Computed values

r2SCAN with a full core hole run on amorphous In-Zn mixed oxide with a molar In-to-Zn ratio of 1:2, O atom (neighbours Zn at 2.02 Å (which has 4 O), In at 2.12 Å (5 O), Zn at 2.16 Å (5 O), In at 2.19 Å (4 O); 2.85 Å from the defect) at an O vacancy (charge 0; the missing O was bonded to 2 In and 1 Zn; nearest metals Zn at 1.6 Å, In at 1.7 Å, In at 1.8 Å, In at 3.3 Å and Zn at 3.6 Å) (remark: such values missed their lab check; a learned potential made the glass) finished: O K-edge absorption onset shift relative to the same atom without the defect = -0.35 eV, O K-edge XAS spectral centroid relative to that of the same atom in the absence of the defect = -0.07 eV
LAK with a full core hole on r2SCAN geometries run on amorphous InGaZnO4 (cooled at 3 K/ps), O atom (neighbours Ga at 1.85 Å (which has 5 O), Zn at 2.15 Å (4 O), In at 2.23 Å (6 O), In at 2.25 Å (5 O); 2.44 Å from the defect) at an O vacancy (charge +2; the missing O was bonded to 2 In and 1 Ga; nearest metals Ga at 2.3 Å, In at 2.5 Å, Zn at 2.6 Å, In at 2.9 Å and Zn at 3.2 Å) (remark: such values missed their lab check; a learned potential made the glass; includes a lasting rearrangement of the glass) finished: O K-edge absorption onset shift relative to the same atom without the defect = 0.29 eV, O K-edge XAS spectral centroid relative to that of the same atom in the absence of the defect = 0.00 eV
r2SCAN with half a core hole run on amorphous 2:3:1 indium-gallium-zinc oxide, O atom (neighbours Ga at 1.90 Å (which has 3 O), Zn at 1.94 Å (4 O), In at 2.13 Å (5 O); 1.94 Å from the defect) at an O vacancy (charge 0; the missing O was bonded to 2 In, 1 Ga and 1 Zn; nearest metals Ga at 1.6 Å, In at 1.7 Å, Zn at 2.1 Å, In at 2.5 Å and In at 3.5 Å) (remark: such values missed their lab check; a learned potential made the glass) finished: O K-edge absorption onset shift relative to the same atom without the defect = -0.45 eV, O K-edge XAS spectral centroid relative to that of the same atom in the absence of the defect = -0.95 eV
r2SCAN with a full core hole run on amorphous 5:1:6 indium-gallium-zinc oxide, O atom (of a hydroxyl; neighbours In at 2.24 Å (which has 6 O), In at 2.25 Å (5 O), Zn at 2.27 Å (5 O); H at 0.970 Å; 0.97 Å from the defect) at interstitial H (charge +1; as a hydroxyl; nearest metals In at 2.6 Å, In at 2.6 Å, Zn at 2.7 Å, Zn at 2.7 Å and In at 3.0 Å) (remark: such values missed their lab check; a learned potential made the glass) finished: O K-edge absorption onset shift relative to the same atom without the defect = 1.97 eV, O K-edge XAS spectral centroid relative to that of the same atom in the absence of the defect = 0.85 eV
LAK with a full core hole on r2SCAN geometries run on amorphous 2:1:3 indium-gallium-zinc oxide, O atom (of a hydroxyl; neighbours Ga at 2.04 Å (which has 5 O), Zn at 2.17 Å (6 O), In at 2.36 Å (5 O); H at 0.972 Å; 0.97 Å from the defect) at interstitial H (charge +1; as a hydroxyl; nearest metals Ga at 2.5 Å, In at 2.5 Å, Ga at 2.8 Å, Zn at 2.9 Å and In at 2.9 Å) (remark: such values missed their lab check; a learned potential made the glass) finished: O K-edge absorption onset shift relative to the same atom without the defect = 1.79 eV, O K-edge XAS spectral centroid relative to that of the same atom in the absence of the defect = 0.75 eV
LAK with a full core hole on r2SCAN geometries run on amorphous In-Zn oxide (In:Zn = 5:1), O atom (neighbours Zn at 1.97 Å (which has 4 O), In at 2.10 Å (5 O), Zn at 2.10 Å (4 O), In at 2.33 Å (6 O); 1.61 Å from the defect) at an O vacancy (charge +2; the missing O was bonded to 1 In and 2 Zn; nearest metals Zn at 2.0 Å, Zn at 2.1 Å, In at 2.3 Å, Zn at 3.2 Å and In at 3.6 Å) (remark: such values missed their lab check; a learned potential made the glass) finished: O K-edge absorption onset shift relative to the same atom without the defect = 0.01 eV, O K-edge XAS spectral centroid relative to that of the same atom in the absence of the defect = 0.75 eV
LAK with a full core hole on r2SCAN geometries run on amorphous Ga-Zn mixed oxide with a molar Ga-to-Zn ratio of 1:2, O atom (neighbours Zn at 1.91 Å (which has 4 O), Zn at 1.96 Å (3 O), Zn at 2.00 Å (4 O), Zn at 2.14 Å (4 O); 2.91 Å from the defect) at an O vacancy (charge +2; the missing O was bonded to 3 Zn; nearest metals Zn at 1.8 Å, Zn at 1.9 Å, Ga at 3.0 Å, Ga at 3.1 Å and Ga at 3.2 Å) (remark: such values missed their lab check; a learned potential made the glass; includes a lasting rearrangement of the glass) finished: O K-edge absorption onset shift relative to the same atom without the defect = 0.38 eV, O K-edge XAS spectral centroid relative to that of the same atom in the absence of the defect = 0.22 eV
r2SCAN with a full core hole run on amorphous Ga-Zn mixed oxide with a molar Ga-to-Zn ratio of 5:1, O atom (neighbours Ga at 1.80 Å (which has 4 O), Ga at 1.82 Å (5 O), Zn at 2.09 Å (5 O); 3.04 Å from the defect) at an O vacancy (charge +2; the missing O was bonded to 3 Ga; nearest metals Ga at 2.6 Å, Ga at 2.7 Å, Ga at 2.8 Å, Ga at 3.0 Å and Ga at 3.4 Å) (remark: such values missed their lab check; a learned potential made the glass) finished: O K-edge absorption onset shift relative to the same atom without the defect = -0.30 eV, O K-edge XAS spectral centroid relative to that of the same atom in the absence of the defect = 0.40 eV